Task: estimate the RPBE//rev-vdW-DF2 result for CH3CH2I* dissociation to CH2CH2I* and H* on Ir(111) with 1.9 preadsorbed methylcyclopentadienyl groups per nm² (1.61 nm² cell) (remark: any barrier to entering the layer is left out; further bonds break past the saddle).
Answer: energy of the activated complex relative to the reactant in the gas phase 0.85 eV

Task: estimate the r²SCAN+rVV10//rev-vdW-DF2 result for the reaction Mo(CH2CHCH2)Cp(CO)2* → Mo(CH2CHCH2)(CO)2* + (Cp)* on Mo(321) precovered with 6.6 CO per nm² (1.67 nm² cell) (remark: the same calculation in rev-vdW-DF2 missed its lab check on clean surfaces' barriers; the barrier may be far too high, as the path may not begin at the reactant's lowest pose; the path may rise further; any barrier to entering the layer is left out; only an estimate, as no saddle converged).
Answer: energy of the activated complex relative to the reactant in the gas phase -0.95 eV

Q: What does RPBE//rev-vdW-DF2 give for the reaction Rh(CH2CHCHCH2)(Cp)* → Rh(CH2CHCHCH2)* + (Cp)* on Rh(111) precovered with 7.6 CO per nm² (1.57 nm² cell) (remark: the top lies below the separated reactants or products)?
A: The energy of the activated complex relative to the reactant in the gas phase is 1.12 eV and the coverage-induced shift of the transition-state energy from its clean-surface value, both relative to the gas phase is 1.72 eV.

Task: estimate the optB88-vdW//rev-vdW-DF2 result for the elementary step CH3CH2OH* → CH3CH2O* + H* on CH2CHCHCH2-covered Ru(0001) with 2.0 preadsorbed CH2CHCHCH2 per nm² (1.02 nm² cell) (remark: the same calculation in rev-vdW-DF2 missed its lab check on clean surfaces' barriers; any barrier to entering the layer is left out).
Answer: energy of the activated complex relative to the reactant in the gas phase -0.16 eV